DFT results

Q: What does MEAM (force field) give for Co3Cu4 (No. 107)?
A: The elastic modulus C44 is 79.43 GPa, the Poisson's ratio (Voigt–Reuss–Hill average) is 0.323, the longitudinal wave velocity of the polycrystalline aggregate is 5.336 km s⁻¹, the transverse wave speed cT in a polycrystalline solid is 2.729 km s⁻¹ and the Debye temperature from elastic constants is 402.2 K.

Task: estimate the GGA-PBEsol result for MnFe2CoNi8 (No. 123).
Answer: near-Fermi-level density of states (DOS, window half-width ≈ 0.4 eV) 0.935 states/eV per atom, spin polarisation near the Fermi level -22.82 % and largest local magnetic moment (spin contribution) 2.918 μB

Q: What does SG4 give for a CaSc2Zn9(100) slab (No. 12) (4.3 Å film) (remark: doubtful: it includes the strain energy of another functional's geometry)?
A: The surface formation energy is 1.35 J/m2.

Task: estimate the r²SCAN result for Ba2CaCu2ZnO6 (No. 123).
Answer: cell volume per atom 15.5 Å³ per atom